DFT results

Q: What does r²SCAN give for Ga₃TiV₂ [Cmmm] (uniaxial strain ∥ [010]: -2.4%) (remark: without LO-TO splitting)?
A: The highest-frequency Γ mode without LO–TO splitting is 314 1/cm.

Q: What does r²SCAN give for luzonite-type Ga₃InN₄ (uniaxial strain ∥ [110]: +1%)?
A: The strain energy is 0.910 meV/atom and the tension-positive uniaxial stress is 2.410 GPa.

Task: estimate the HSE06 result for Ca₂H₂Se [I4/mmm].
Answer: C13 21.39 GPa, C33 93.38 GPa, C44 18.89 GPa, ν_VRH 0.262, isotropic aggregate V_P 5.301 km/s and polycrystalline transverse sound velocity 3.012 km/s

Task: estimate the r²SCAN result for Al₂BaPt [R3̄m].
Answer: ΔH_f -0.81 eV/atom

Q: What does HSE06 give for CuLiSc₄ [Cmmm] (remark: without LO-TO splitting)?
A: The highest-frequency Γ mode without LO–TO splitting is 374 1/cm.

Q: What does PBEsol give for As₂B₃Sb [P3m1] (biaxially strained by -0.75% in the (101̄0) plane)?
A: The softest optical mode frequency at q = 0 (negative if unstable) is 97.53 1/cm, the average κ_L at 300 K is 326.6 W/m-K, the lattice contribution to the thermal conductivity normal to the c axis at 300 K is 398.4 W/m-K, the κ_L along the c axis at 300 K is 183.0 W/m-K and the κ_l,avg (300 K, no isotope scattering) is 386.0 W/m-K.

Q: What does HSE06 give for AlLiSe₄Zn₂ [I4̄2m]?
A: The calculated minimum direct band gap is 3.052 eV.

Task: estimate the r²SCAN result for CsNdS₂ [P6₃/mmc] (biaxially strained by +3% in the (0001) plane).
Answer: largest on-site spin moment 3.028 μ_B, strain energy 14.05 meV/atom and ⟨σ_∥⟩ (tension positive) 2.325 GPa